Al₂SiO₅/GaN(0001), Ga dangling bond (backed by three N) with added OH (charge 0; 0.2 Å into the amorphous Al2SiO5 from the interface at the Ga face (0001) of GaN; nearest its centre are O at 0.6 Å, H at 1.0 Å and Ga at 1.4 Å) in a stack by PBEsol on HSE06 geometries (remark: atoms' shifts narrowly missed their lab check; one small model of the interface) → initial-state N 1s binding-energy shift caused by the defect (one atom 2.8 Å from the defect's centre) 0.23 eV, initial-state O 1s binding-energy shift caused by the defect (one atom 2.9 Å from the defect's centre) -0.31 eV, initial-state Ga 2p binding-energy shift caused by the defect (one atom 3.0 Å from the defect's centre) -0.07 eV, initial-state N 1s binding-energy shift caused by the defect (one atom 3.0 Å from the defect's centre) 0.22 eV, initial-state O 1s binding-energy shift caused by the defect (one atom 3.1 Å from the defect's centre) 0.53 eV, initial-state O 1s binding-energy shift caused by the defect (one atom 3.2 Å from the defect's centre, the lower in value of 2 sorts there) -0.15 eV